Q: What does rev-vdW-DF2 give for the reaction SiH3N(CH3)2* → N(CH3)2* + SiH3* on Ru/Si-terminated CsCl-type RuSi(110) precovered with 12.3 F per nm² (0.97 nm² cell) (remark: this method missed its lab check on clean surfaces' barriers; the layer has a lower arrangement that the search missed; the surface itself rearranges; counts from the reactant's rearranged layer; the top may be too high, as its layer is in a higher form than the reactant's; may include a further rebuilding of the surface; only an estimate, as no saddle converged)?
A: The apparent activation barrier, referenced to the gas-phase reactant is 4.60 eV and the ΔEa,app (covered − clean), with gas-phase reference states is 5.60 eV.

Task: estimate the PBEsol ΔSCF on r2SCAN+rVV10 geometries result for a C atom (in C4F5; bonded to 2 F and C; C-F 1.32 to 1.33 Å, C-C 1.34 Å) of reacted hexafluorobutadiene (split into C4F5 (on O) and F (on Hf)) on aminated m-HfO₂(001) surface with bridging NH₂ and bridging OH coverages of 3.8 and 3.8 nm⁻², respectively (coverage 0.95 per nm²) (remark: not checked against measurements; the surface is metastable, as it has a lower form; other products may be lower).
Answer: C 1s BE shift (reference: C attached to C and 2 F in C₄F₆ vapor) -2.85 eV